TASK predicts that an As vacancy near the Al₂O₃/cation-terminated In₀.₅Ga₀.₅As(001) interface ((2 Ga, 2 In)-coordinated site in In₀.₅Ga₀.₅As, d = 4.8 Å from interface 2, lower cation-terminated (001) face in contact with Al₂O₃) (remark: one site in one model; shallow levels aren't counted) has a thermodynamically stable charge state for EF at the In₀.₅Ga₀.₅As valence band maximum of 1 e and a lowest-energy charge state with the Fermi level at the In₀.₅Ga₀.₅As CBM of -1 e.